Calculated properties

According to GGA-PBEsol, the In_Si defect in LaAu2Si2 (I4/mmm) (doped at 1 in 10, biaxially strained by -1% in the (001) plane) has a cell parameter a of 4.275 Å, a lattice parameter c of 10.46 Å, an average nearest-neighbor distance at the 5-coordinate dopant site of 2.690 Å and a relative change in volume per atom of 1.530 %.
At the MACE-MPA-0 (machine-learned potential) level, the V_Hf⁰ defect in Hf2Ti6CN7 (I4/mmm) (32-site supercell, all Δμ = 0 relative to the elemental phases) shows a formation energy of 4.48 eV.
According to GGA-PBEsol, zinc-blende AlAs (110) (F-43m) (18.1 Å thick) has a mean nearest-neighbour distance of 2.450 Å, a slab thickness d between the centres of the outermost atoms of 16.54 Å and a minimum interatomic distance of 2.428 Å.
At the r²SCAN level, the Sn_Si⁰ defect in ordered Sn0.25Si0.75C (P-43m) (64-site supercell, all Δμ = 0 relative to the elemental phases) shows a formation energy of 2.37 eV.
According to GGA-PBE, the Sn_Pb defect in Li4Au2GaPb (R3m) (1 in every 4 substituted) has a cell parameter a of 4.548 Å, a lattice parameter c of 22.62 Å, an average nearest-neighbor distance at the 14-coordinate dopant site of 3.002 Å and a relative change in volume per atom of -1.112 %.
At the GGA-PBEsol level, Mg3Cd3Zn6Se4S8 (Cm) shows a volume per atom of 22.5 A^3/atom.
According to GGA-PBE, WTi5C6 (C2/m) has an electronic DOS in a window of about ±0.4 eV centered on the Fermi energy of 0.268 states/eV per atom.
At the PBE0@PBE level, zinc-blende CdTe shows a computed largest spacing between adjacent energy levels near the Fermi level of 2.225 eV and a computed gap between the highest occupied and lowest unoccupied levels of 2.225 eV. Experiment gives CdTe (F-43m) a band gap of 1.5 eV (bulk).
At the MACE-MPA-0 (machine-learned potential) level, the Mg_Zn⁰ defect in ordered Mg0.5Zn0.5O (R-3m) (biaxially strained by +2.4% in the (0001) plane ({111} in cubic notation), cell of 28 atoms, elemental reference states) shows a formation energy of -2.81 eV.
According to revPBE, the (001) surface of rock-salt LaAs (Fm-3m) (12.2 Å film) has a work function Φ of 3.44 eV.
According to GGA-PBE, rock-salt AgCl (110) (11.9 Å thick) has a surface energy of 0.26 J/m^2.
At the LAK level, I substituting for S in a sheet of GeS (1 in 16) (remark: doubtful: it includes the strain energy of another functional's geometry) shows a substitution energy of 1.89 eV.
According to PBE+D3(BJ), wurtzite InN (11-20) (7.1 Å thick) has a computed smallest direct gap of 0.615 eV. In the lab, bulk InN (P63mc) shows a band gap of 0.67 eV.
At the GGA-PBE level, the V_C⁰ defect (site 3 of 6) in PbSi5C6 (P3m1) (36 atoms per supercell) shows a computed gap between the highest occupied and lowest unoccupied levels of 0.000 eV.
According to RPBE, TaNb2CN2 (Immm) has an electronic DOS in a window of about ±0.4 eV centered on the Fermi energy of 0.433 states/eV per atom.
At the HSE06@PBE level, 2H-MoTe2 shows a computed largest spacing between adjacent energy levels near the Fermi level of 1.115 eV and a computed gap between the highest occupied and lowest unoccupied levels of 1.115 eV. In the lab, MoTe2 (P63/mmc) shows a band gap of 1.04 eV (unstrained, layered flake in photodetector).